Calculated properties

## NaCl-type cerium monosulfide
DFT (LDA) results
calculated electronic band gap: 0.00 eV
expt.: band gap = 0 eV (cubic, metallic, no gap)

## PtPdSi2 (platinum palladium silicide) in Pmn2_1, +3.38% shear deformation between [001] and [100]
r2SCAN+rVV10 results
calculated electronic band gap: 0.00 eV